a Ge dangling bond (backed by two Si and one Ge) near the interface of SiO2 on relaxed Si0.5Ge0.5(001), 0.5 Å into the Si0.5Ge0.5 from interface 2, total charge 0, reaction: Ge-H → bare Ge + H in a nearby bond / RPBE (remark: one path at one site in one model; more than one step, with one saddle converged; the same calculation in HSE06 missed its lab check) / forward activation energy 1.93 eV
dissociation of one CH3CH(CH2)CH3 ligand from adsorbed Al(CH3CH(CH2)CH3)3, giving Al(CH3CH(CH2)CH3)2* and CH3CH(CH2)CH3*, on Al/Sc-terminated Al3Sc(111) at a Cl precoverage of 6.9 nm⁻², 2.03 nm² of surface per periodic cell / harmonic transition-state theory on RPBE//rev-vdW-DF2 (remark: the layer rearranges into a higher form than its reference, and a lower one may exist; any barrier to entering the layer is left out; may be too fast, as any rise to the separated fragments isn't counted) / decadic logarithm of the reactive sticking coefficient at 300 °C in the absence of blocking by the layer -22.4
amorphous Ga-Zn oxide (Ga:Zn = 2:1), O atom (bonded to 1 Ga and 2 Zn; 2.54 Å from the defect) at an O vacancy holding one H (charge -1; as H on metal; the missing O was bonded to 3 Ga; nearest metals Ga at 1.6 Å, Ga at 1.7 Å, Ga at 2.2 Å, Zn at 3.3 Å and Ga at 3.5 Å) / LAK on r2SCAN geometries (remark: such values missed their lab check; a learned potential made the glass; metals trap two of the electrons) / ¹⁷O quadrupolar coupling constant C_Q 5.23 MHz
4H-silicon carbide (#186), platinum dopant on a silicon site, 4H polytype, charge 0, spin 1, on the hexagonal site of Si, about Cs symmetry, nucleus: C with 4 Si at 1.88 to 1.89 Å, 4.75 Å from the atom with the most spin, mean of 2 alike / r2SCAN on HSE06 geometries (remark: the ground state is unsure) / spin density integrated over the atom's Voronoi cell 0.020 electrons
monoclinic (P21/c) ZrO2 with Ba on 6.25% of the cation sites and Nb on 12.5% of the cation sites, stress-free, one quasi-random Zr26Nb4Ba2O64 cell / r2SCAN+rVV10 (remark: not checked against measurements) / one third of the trace of the optical dielectric tensor 5.06
cubic yttrium oxide (#206), aluminum dopant on an yttrium site next to a hafnium dopant on an yttrium site, charge 0, spin 1/2, on the Y site with 6 O at a mean 2.28 Å and the Y site with 6 O at a mean 2.28 Å, about C1 symmetry, nucleus: Al with 4 O at 1.81 to 1.88 Å, part of the defect, 3.37 Å from the atom with the most spin / DD-PBE0 on HSE06 geometries / ²⁷Al CQ 14.0 MHz / spin density integrated over the atom's Voronoi cell 0.003 electrons
(0001) face of beta-Si3N4 carrying 6.0 NH2 sites and 6.0 NH sites per nm², band of the Si-N stretch of NH2 bonded to Si (mixed with the motion of the slab's own bonds; 5 modes per cell) at the reacting site before the step N-H* + Hf(NMe2)4 → N-Hf(NMe2)3* + HNMe2, cell covering 1.5 square nanometres / rev-vdW-DF2 (remark: such values missed their lab check in r2SCAN+rVV10) / harmonic band position averaged over modes with intensities as weights 809 1/cm
Ge vacancy defect near the (001) Ge/GeO2 interface, 0.9 Å into the Ge from interface 1, at a site bonded to 2 Ge + 2 O / r2SCAN (remark: one site in one model; the defect moves or rebonds away from this site; includes a wider rearrangement of the stack; the carrier is trapped on other atoms nearby; not converged with the cell's size; the same calculation in HSE06 missed its lab check) / effective correlation energy U for defect charge q = -1 -0.59 eV
Ge(110), with one H on each top Ge atom, etch step Br2(g) → Br (on a further Ge and a further Ge) + Br (on a further H), with the surface's Ge-Ge and Ge-H parted, which frees HBr (the first reaction of Br2 near the Ge-Ge back bond of (*Ge)(*GeH)2GeH), 1.36 nm² cell / transition-state theory on r2SCAN+rVV10 (remark: this method missed its lab check on barriers; another bond may react more easily) / common logarithm of the rate in s⁻¹ per empty site for crossing the barrier from the gas at 1 Torr and 25 °C -4.7 / common logarithm of the rate in s⁻¹ per empty site for crossing the barrier from the gas at 1 Torr and 250 °C -2.0 / common logarithm of the rate in s⁻¹ per empty site for crossing the barrier from the gas at 1 Torr and 600 °C -0.4 / log10 k (k in s⁻¹, reaction from the adsorbed state, 25 °C) 0.2 / log10 k (k in s⁻¹, reaction from the adsorbed state, 250 °C) 5.3 / log10 k (k in s⁻¹, reaction from the adsorbed state, 600 °C) 7.9
fluorine-passivated wurtzite ZnO(10-10) with 11.9 fluorine atoms per nm², ligand transfer F* + SiFCl3 → Cl* + SiF2Cl2, which hands Cl to a top Zn atom (originally bonded to 4 F and 1 O), simulation cell with a 1.34 nm² cross-section parallel to the surface / r2SCAN+rVV10 (remark: this method missed its lab check on barriers; the surface is metastable, as it has a lower form) / intrinsic activation energy (relative to the adsorbed reactant) 0.46 eV / ETS − E_separated reactants -0.09 eV / reverse activation barrier relative to the adsorbed products 1.53 eV / overall energy barrier, desorption included (largest energy rise from any state to any later state) 0.53 eV
Zn at the Σ5 (310)[001] symmetric tilt grain boundary of Al (fcc), replacing Al, 0.99 solute atoms per nm² / r2SCAN / smallest distance between an zinc atom and any aluminum atom 2.51 angstrom / segregation-induced normal expansion of the grain boundary, relative to the undecorated boundary -0.02 angstrom
hafnon (hafnium silicate), aluminum dopant on a silicon site next to a phosphorus dopant on a silicon site, charge +1, spin 1/2, about Cs symmetry, nucleus: O with 1 Si at 1.63 Å and 2 Hf at 2.11 to 2.31 Å, 2.77 Å from the atom with the most spin, mean of 2 alike / DD-PBE0 on HSE06 geometries / isotropic hyperfine interaction with the oxygen-17 nucleus -5.44 MHz / uniaxial hyperfine constant b of the oxygen-17 nucleus (A∥ = a + 2b) -5.52 MHz / e²qQ/h for ¹⁷O 2.95 MHz / spin density integrated over the atom's Voronoi cell 0.029 electrons
substrate-free HfO2 film with a thickness of 6 cation layers, cut parallel to the (001) plane of the polar Pca21 crystal, polar direction [001], H2O taken up on top and bottom (3 each per 26 Å² cell), faces identified by the polarization of the freshly cut slab / LDA on r2SCAN+rVV10 geometries (remark: not checked against measurements; the film left that phase as it relaxed, and what it became depends on the search; some molecules are loosely bound and turn easily; sensitive to the arrangement of H) / difference in vacuum energy level, positively poled face minus negatively poled face 0.88 eV
substitutional Mn on the Si sublattice at the Σ5 (310)/[001] STGB in fluorite CoSi2, Si substitutional site, 0.9 Å off the boundary plane, 1 solute/0.89 nm² / r2SCAN (remark: not checked against measurements; the solute relaxes over 1 Å off that site) / segregation energy relative to a substitutional site in bulk CoSi2 (negative = favorable segregation) -0.57 eV
As dangling bond (backed by one Al, one Ga and one In) with added SH near the interface of Al2O3 on As-terminated In0.5Ga0.5As(001), 0.8 Å into In0.5Ga0.5As from its As-terminated (001) underside, which forms interface 2 with Al2O3 / HISS (remark: one site in one model; the site was built around H, so may be tight; a lower structure may be missing; the passivant also bonds to other atoms; includes a wider rearrangement of the stack; a nearby site is lower; a lower state of another sort isn't counted; not checked against measurements) / energy released on binding a free SH radical, EF at the CBM of In0.5Ga0.5As 1.64 eV
reaction Ir(Me-amd)(CO)2* → Ir(Me-amd)(CO)* + CO* on Ir(111) precovered with 1.9 Me-amd per nm², 1.61 nm² cell, Me-amd: N,N'-dimethylacetamidinate / rev-vdW-DF2 (remark: this method missed its lab check on clean surfaces' barriers) / forward activation barrier from the adsorbed reactant 0.15 eV / TS energy vs. gas-phase reactant -2.96 eV / ΔΔE_TS (covered − clean, each vs. gas phase) 0.36 eV
hexagonal NbSi2 (niobium disilicide) (#180), freestanding 1.1-nm-thick (0001)-oriented thin film, 5-layer slab at 300 K, current in the [10-10] direction / RPBE on rescaled r2SCAN geometries (remark: not checked against measurements) / Sharvin conductance per width GSh/W at a Fermi-level offset of -0.2 eV 7.29 G₀/nm / Sharvin conductance per width GSh/W at a Fermi-level offset of -0.1 eV 7.71 G₀/nm / Sharvin conductance per width GSh/W at a Fermi-level offset of +0.1 eV 7.26 G₀/nm / Sharvin conductance per width GSh/W at a Fermi-level offset of +0.2 eV 6.64 G₀/nm
amorphous GaZnO_x (Ga/Zn = 1/5), O atom (bonded to 1 Ga and 2 Zn; 3.02 Å from the defect) at an O vacancy (charge +2; the missing O was bonded to 1 Ga and 3 Zn; nearest metals Zn at 1.8 Å, Zn at 2.1 Å, Zn at 2.3 Å, Ga at 2.5 Å and Zn at 3.2 Å) / r2SCAN (remark: not checked against measurements; a learned potential made the glass; without the cell's charged background, about 0.2 eV higher per unit of positive charge; with the core hole its sign may differ) / initial-state O 1s core-level binding energy shift relative to the O average in the defect-free film -0.31 eV / initial-state chemical shift of the O 1s XPS binding energy from the same atom's defect-free value -0.08 eV
amorphous-phase Na2Si2O5, one N2 molecule, at one cell's bottleneck, in a ring of 2 Na, 3 Si and 5 O atoms, centred 1.27 Å from the nearest atom of the undisturbed glass, closest contact N to Na 2.46 Å, at the transition state / r2SCAN+rVV10 (remark: a learned potential made the glass; bonds of the glass change; a lower path may be missing) / highest harmonic frequency of the guest (host atoms fixed) 2480 1/cm / guest harm. vib. freq. (2nd highest, glass fixed) 300 1/cm / guest harm. vib. freq. (3rd highest, glass fixed) 260 1/cm / 4th highest harmonic frequency of the guest (host atoms fixed) 220 1/cm / 5th highest harmonic frequency of the guest (host atoms fixed) 180 1/cm
wurtzite GaN (P63mc), Cd on Ga's site next to Mn on Ga's site, charge +1, spin 1, about Cs symmetry, nucleus: Mn with 4 N at 1.74 to 1.83 Å, part of the defect and with the most spin / r2SCAN on HSE06 geometries / spin density integrated over the atom's Voronoi cell 1.959 electrons
InAlP2:Zn (P-4m2, [Zn] = 3.4×10²⁰ cm⁻³, 3.12% of In sites), neutral dopants arranged periodically in an ordered alloy, fixed undoped r2SCAN cell, without spin-orbit interaction / r2SCAN (remark: the same calculation in HSE06 missed its lab check) / rigid-band optical mass of the undoped host at the same hole density 0.589 mₑ / unscreened plasma energy Ep for an equal density of holes in the frozen band structure of the undoped crystal 0.893 eV
polar o-HfO2 co-doped with cation-site Gd (12.5%) and anion-site F (6.25%), stress-free, one Hf28Gd4O60F4 SQS, homogeneous ferroelectric reversal along the tetragonal-mediated path / PBEsol (remark: the same calculation in r2SCAN+rVV10 missed its lab check; real films switch at far lower fields) / Ec (intrinsic, max. path slope, forward) 17.1 MV/cm / intrinsic switching field from the maximum slope of the energy path, backward 13.4 MV/cm
Au (Fm-3m), F migration by the interstitial mechanism, under 1 bar of F2, as if the solution stayed dilute and no compound formed / PBEsol + harmonic transition-state theory on rescaled r2SCAN geometries and vibrations (remark: not checked against measurements) / common logarithm of the permeability coefficient in atoms per metre per second at 100 °C 6.9 / common logarithm of the permeability coefficient in atoms per metre per second at 400 °C 12.0 / common logarithm of the permeability coefficient in atoms per metre per second at 800 °C 14.5
amorphous multicomponent oxide with In, Ga and Zn cations in a mole ratio of 1:2:1, O atom (bonded to 2 Ga and 1 Zn; 3.34 Å from the defect) at an O vacancy (charge 0; the missing O was bonded to 1 In, 1 Ga and 1 Zn; nearest metals Ga at 1.6 Å, Zn at 1.8 Å, In at 2.5 Å, Zn at 3.2 Å and Ga at 3.3 Å) / r2SCAN (remark: such values missed their lab check; a learned potential made the glass) / ¹⁷O quadrupolar coupling constant C_Q 4.64 MHz / EFG tensor asymmetry 0.57
amorphous GaZnO_x (Ga/Zn = 5/1), O atom (bonded to 2 Ga and 1 Zn; 3.04 Å from the defect) (the higher in coupling of 2 such) at an O vacancy with one H 2.9 Å away (charge -1; as H on metal; the missing O was bonded to 3 Ga; the metals nearest to the vacant site are Ga at 1.5 Å, Ga at 1.6 Å, Ga at 2.1 Å, Ga at 3.1 Å and Ga at 3.5 Å) / HSE06 on r2SCAN geometries (remark: such values missed their lab check; a learned potential made the glass; metals trap two of the electrons) / ¹⁷O quadrupolar coupling constant C_Q 6.07 MHz
rutile GeO2 (P42/mnm) with Hf at 4.17% of the Ge positions and a dopant density of 1.5 × 10²¹ /cm³, periodic array of neutral dopants, at the undoped r2SCAN lattice, site symmetry mmm / r2SCAN (remark: not checked against measurements) / average Hf nearest-neighbor distance 2.017 angstrom / shortest nearest-neighbour bond length at the hafnium atom 2.016 angstrom / longest bond length around Hf 2.020 angstrom / Hf offset from the regular lattice position 0.00 angstrom / average first-nearest-neighbor (1NN) distance at the host site prior to substitution 1.888 angstrom
beta-gallium oxide, fluorine dopant on an oxygen site next to a zinc dopant on a gallium site, charge +1, spin 1/2, on the Ga site with 4 O at a mean 1.84 Å and the O site with 3 Ga at a mean 1.91 Å, about C1 symmetry, nucleus: Ga with 4 O at 1.82 to 1.88 Å, 3.28 Å from the atom with the most spin / HSE06 (remark: the isotropic part lacks core polarization) / ⁶⁹Ga isotropic hyperfine coupling -31.7 MHz / ⁶⁹Ga anisotropic hyperfine parameter b (A∥ = a + 2b) 0.48 MHz
a single B adatom on bare cubic TaN(100), distorted / r2SCAN+rVV10 (remark: not checked against measurements; the adatom is metastable, as it's lower once it enters or rearranges the surface; the slab's magnetism may be an artefact; a soft, vacancy-free slab, unlike the real crystal) / Ead, free-atom reference (negative for exothermic adsorption) -5.929 eV
interstitial C atom close to the interface between SiO2 and 4H-SiC(1-100), d = 1.2 Å into a-SiO2 (interface 2), coordination 1 C + 3 Si for charge +2 and 4 Si for charge -2 / TASK (remark: one site in one model; includes a wider rearrangement of the stack; the defect moves or rebonds away from this site; not converged with the cell's size; the same calculation in HSE06 missed its lab check) / effective correlation energy U for defect charge q = 0 0.42 eV / effective correlation energy U for defect charge q = -1 1.51 eV
amorphous multicomponent oxide with In, Ga and Zn cations in a mole ratio of 2:1:2, O atom (of a hydroxyl; neighbours Zn at 2.07 Å (which has 4 O), In at 2.27 Å (6 O), In at 2.37 Å (6 O); H at 0.970 Å; 0.97 Å from the defect) at interstitial H (charge +1; as a hydroxyl; nearest metals Zn at 2.4 Å, In at 2.7 Å, In at 2.7 Å, In at 2.8 Å and Zn at 2.9 Å) / LAK ΔSCF on r2SCAN geometries (remark: a learned potential made the glass; without the cell's charged background, about 0.2 eV higher per unit of positive charge) / O 1s core-level binding energy shift relative to the O average in the defect-free film 1.78 eV
vapor-phase ligand metathesis of SiH2Br2 with AlH3 giving SiH3Br and AlH2Br / PW6B95-D3(BJ)//ωB97X-D3(BJ) (remark: not checked against measurements) / enthalpy of reaction at 298 K -74.7 kJ/mol
rhombohedral LaAlO3 (R-3c), Mo on Al's site, with the pure elements as reservoirs / HSE06 (remark: a hybrid suits this metal reservoir poorly; not checked against measurements) / formation energy (charge -1, Fermi level at VBM) 9.93 eV